Calculated properties

bare Mo(110) versus methylated amorphous SiO2 (SiOCH model) with 2.8 Si-CH3 per nm² and 1.4 OH per nm², initial uptake of bis(ethylcyclopentadienyl)ruthenium after the inhibitor (dimethylamino)trimethylsilane (100 Pa; a layer with a one-molecule gap in each cell wherever it stays, which leaves SiOCH with none), precursor partial pressure 10 Pa by transition-state theory on r²SCAN+rVV10 (no better than guessing on published processes) (remark: this method missed its lab check on sticking probabilities; first steps on ideal surfaces, not a film's selectivity; one patch of a glass that a learned potential made; the slab may have a lower form; this approach missed its lab check on selectivity; uptake on Mo(110) may be too high; uptake on SiOCH may be too high) => log10 of the uptake rate on Mo(110) over that on SiOCH (250 °C) 18.6, log10 of the uptake rate on Mo(110) over that on SiOCH (350 °C) 15.6